Simulation summary

According to HSE06@PBE, LiCaAlF6 (space group P-31c) has a theoretical band gap of 9.9 eV. Measurements on it find a band gap of 12.65 eV (Li2ZrF6 type).
At the AM05 level, GaAlS₃ (space group Cm) shows a theoretical band gap of 1.3 eV.
At the LDA level, NbMoRu₃Co₃ (space group Pm) shows a theoretical band gap of 0.0 eV.
According to HSE06, boron subphosphide (B₆P) (space group R3̄m) (uniaxial ε_[0001] = +1%, ε_⊥ = 0) has a theoretical band gap of 3.2 eV. As measured, unstrained B6P (R-3m) has a band gap of 3.3 eV (300 K, indirect).
At the PBE level, Mo₂NbN₃ (space group P3̄m1) shows a theoretical band gap of 0.0 eV.
According to PBE, ScInAl₂N₄ (space group Pm) (uniaxial ε_[010] = +3.6%, ε_⊥ = 0) has a theoretical band gap of 1.9 eV.
At the PBEsol level, WZrSe2Te2 (space group P3m1) (on the lattice of WMoSe2Te2) shows a theoretical band gap of 0.0 eV.
According to PW91, ScGaN2 (space group R-3m) has a theoretical band gap of 1.5 eV.
At the PBE0@PBE level, a 2D form of Bi₃SbS₆ shows a theoretical band gap of 2.0 eV.
According to PBEsol, BiAlO₃ (space group Imma) has a theoretical band gap of 1.4 eV.
At the HSE06 level, AlBN₂ (space group P3m1) shows a theoretical band gap of 5.5 eV.
At the PBE level, Sn6SSe5 (space group C2/m) (on the lattice of Pb6SSe5) shows a theoretical band gap of 0.0 eV.